DFT results

Q: What does r2SCAN+SOC give for GaPd2Ba(100) surface in Pmmn, orthorhombic (8.7-Å-thick slab)?
A: The DOS near E_F (about ±0.2 eV) is 0.392 states/eV per atom.

Task: estimate the DFT (PBEsol) result for a thin film exposing the (110) face of Al7Ag3 (around 12 Å thick, {551} surface in the parent cubic setting, substitutional Co on the outermost Al sites).
Answer: DOS near E_F (about ±0.2 eV) 0.567 states/eV per atom, spin polarisation near the Fermi level -26.17 % and maximum local spin moment 0.992 μB

Task: estimate the vdW-DF2 result for Ge4C in R-3m, rhombohedral.
Answer: DOS near E_F (about ±0.2 eV) 0.067 states/eV per atom

Q: What does DFT (r2SCAN) give for TaFr2Cl6(111) surface in Fm-3m, cubic (18.0-Å-thick slab)?
A: The DOS near E_F (about ±0.2 eV) is 1.368 states/eV per atom.

Task: estimate the BLYP result for In4AuRh(101) surface in P4/mmm, tetragonal (11.1-Å-thick slab).
Answer: DOS near E_F (about ±0.2 eV) 0.564 states/eV per atom

Task: estimate the DFT (PBEsol) result for Co4Rh(10-11) surface in R-3m, rhombohedral (8.8-Å-thick slab).
Answer: DOS near E_F (about ±0.2 eV) 1.226 states/eV per atom, spin polarisation near the Fermi level -49.58 % and maximum local spin moment 1.915 μB

Q: What does hybrid DFT (HSE06) give for a thin film exposing the (110) face of MoNb4 (around 10 Å thick, {310} surface in the parent cubic setting, substitutional Ni on the outermost Nb sites)?
A: The DOS near E_F (about ±0.2 eV) is 0.668 states/eV per atom.

Task: estimate the WC result for VOF(001) surface in P4_12_12, tetragonal (4.6-Å-thick slab).
Answer: DOS near E_F (about ±0.2 eV) 0.575 states/eV per atom, spin polarisation near the Fermi level 100 % and maximum local spin moment 1.896 μB